crystal, case, theory, remark, thermochemical threshold energy at 0 K [eV]
the gas-phase dissociative electron attachment e⁻ + Ni(OH)(dmamp) → Ni(OH) + dmamp⁻, dmamp: 1-dimethylamino-2-methyl-2-propoxo, ωB97M-V//ωB97X-D3(BJ), not checked against measurements, 2.51